Computed values

r²SCAN predicts that the (01-12) surface of Ba3WO6 in R-3 (ending in Ba over BaO2) has a surface energy of 0.67 J/m².